With r2SCAN + SOC, we obtain for C4H6NO5Rh [P21/c] a spin-splitting energy ΔE (VB) of 0.00 meV, a VB spin-splitting coefficient α of 0.00 eV Å, a spin-orbit-induced spin splitting in the conduction band of 0.00 meV and a spin-splitting strength α in the conduction band of 0.00 eV Å.

With r2SCAN+U+rVV10 shifted to the HSE06 gap, we obtain for Rb2VCl3F [Immm, No. 71] a refractive index in the long-wavelength limit of 1.64, a high-frequency dielectric constant of 2.71, an index of refraction n for 589 nm light of 1.66, an optical birefringence (λ → ∞) of 0.057, a Δn at 589 nm of 0.062 and an Abbe value of 51.

With DFT (r2SCAN), we obtain for MnPt5Cu2 [I4/mmm] a total DOS at the Fermi energy calculated with SOC of 0.68 per eV per atom and a cohesive energy with SOC of 4.90 eV/atom.

Calculations on ZnMnIn4Se8 [P-4] with r2SCAN+rVV10 yield a dE_g/dP of 8.0 meV/GPa, a calculated dE_g/d ln V of -0.29 eV, a calculated direct-gap volume deformation potential a_V of -0.29 eV, a fractional change in magnetic moment per fractional change in volume of 0.04 and a hydrostatic bulk modulus of 36.2 GPa.